DFT results

Calculations on LiBaFeF₆ (space group P312) with r²SCAN+U yield a magnetisation of 0.44 T.

With DFT-r2SCAN, we obtain for Co₅Ni₂Rh (space group Pmmn) a magnetisation of 1.51 T and a spin polarisation at Fermi level of -57 %.

Calculations on Cs2UI2Cl4 (space group I4/mmm) with r²SCAN+U yield a magnetisation of 0.065 T.

Calculations on Fr₂NaNpCl₆ (space group Fm3̄m) with r²SCAN+U yield a magnetisation of 0.14 T.

Calculations on EuAu₂(SO₄)₄ (space group C2/m) with DFT-r2SCAN yield a magnetisation of 0.24 T and a spin polarisation at Fermi level of 100 %.

Calculations on Fr₂KGdI₆ (space group Fm3̄m) with r²SCAN+rVV10 yield a magnetisation of 0.16 T.

With DFT-r2SCAN, we obtain for Ba₂InO₄ (space group I4/mmm) a magnetisation of 0.098 T and a spin polarisation at Fermi level of -100 %.

Calculations on La₄CoGe (space group C2/c) with DFT-r2SCAN yield a magnetisation of 0.053 T and a spin polarisation at Fermi level of 24 %.

Calculations on NbCo2Ni (space group P4/mmm) with DFT-r2SCAN yield a magnetisation of 0.22 T and a spin polarisation at Fermi level of -78 %.

Calculations on Co2Ga (space group I4/mmm) with DFT-r2SCAN yield a magnetisation of 1.07 T and a spin polarisation at Fermi level of -58 %.

With DFT-r2SCAN, we obtain for Hf₂Fe₅SiB₂ (space group P4/mbm) a magnetisation of 0.26 T and a spin polarisation at Fermi level of -48 %.

With r²SCAN+U+rVV10, we obtain for CsCoScCl₆ (space group C2) a magnetisation of 0.13 T.

Calculations on La₅Cu₂Ag (space group I4/mcm) with DFT-r2SCAN yield a magnetisation of 0.11 T and a spin polarisation at Fermi level of 12 %.

Calculations on Mn₂PuSe₄ (space group Cmcm) with DFT-r2SCAN yield a magnetisation of 1.04 T and a spin polarisation at Fermi level of 100 %.

Calculations on KSrVF6 (space group P-31c) with r²SCAN+U yield a magnetisation of 0.15 T.

With DFT-r2SCAN, we obtain for Cs₇Au₄F (space group C2/m) a magnetisation of 0.017 T and a spin polarisation at Fermi level of -4 %.

With DFT-r2SCAN, we obtain for CrFeCoNi (space group Pm) a magnetisation of 0.35 T and a spin polarisation at Fermi level of -35 %. Experiment gives CrFeCoNi (phase not stated) a saturation magnetisation of 0.2 T (50 K).

Calculations on Cr₃PdP₄ (space group Pm) with DFT-r2SCAN yield a magnetisation of 0.31 T and a spin polarisation at Fermi level of 16 %.

With DFT-r2SCAN, we obtain for Ce₃Pt₄ (space group R3̄) a magnetisation of 0.22 T and a spin polarisation at Fermi level of 62 %.

With DFT-r2SCAN, we obtain for Ba5Cu (space group Cm) a magnetisation of 0.028 T and a spin polarisation at Fermi level of 21 %.

With DFT-r2SCAN, we obtain for TlV₅S₈ (space group Cm) a magnetisation of 0.091 T.

With DFT-r2SCAN, we obtain for TiNi₆In (space group P4/mmm) a magnetisation of 0.068 T and a spin polarisation at Fermi level of -71 %.

With DFT-r2SCAN, we obtain for ZrCo4Au (space group F-43m) a magnetisation of 0.89 T and a spin polarisation at Fermi level of -47 %.

Calculations on Na₃CoF₇ (space group Cm) with r²SCAN+U yield a magnetisation of 0.084 T.

Calculations on NbNi₉As₂ (space group P4/mmm) with DFT-r2SCAN yield a magnetisation of 0.16 T and a spin polarisation at Fermi level of 11 %.

With r²SCAN+rVV10, we obtain for Cs₂OsBr₆ (space group Fm3̄m) a magnetisation of 0.079 T.

With DFT-r2SCAN, we obtain for Sc4Ag3Zn2 (space group C2/m) a magnetisation of 0.050 T and a spin polarisation at Fermi level of -3 %.

With r²SCAN+U+rVV10, we obtain for NaCu₂ZrCl₈ (space group P1̄) a magnetisation of 0.041 T.

Calculations on YV4Fe8 (space group I4/mmm) with DFT-r2SCAN yield a magnetisation of 0.73 T and a spin polarisation at Fermi level of 46 %.

Calculations on UPu₅P₆ (space group C2/m) with DFT-r2SCAN yield a magnetisation of 1.14 T and a spin polarisation at Fermi level of 79 %.

With DFT-r2SCAN, we obtain for Cs2AlPu3O12 (space group R-3m) a magnetisation of 0.12 T.

With DFT-r2SCAN, we obtain for NiPaU₂S₅ (space group Cmc2₁) a magnetisation of 0.43 T and a spin polarisation at Fermi level of 66 %.